Calculated properties

compound; space group; case; functional; near-Fermi-level density of states (DOS, window half-width ≈ 0.2 eV) [states/eV per atom]
tetragonal Au₂Ag₂Ga; No. 127; -1% uniaxial deformation along [110]; optB88-vdW; 0.301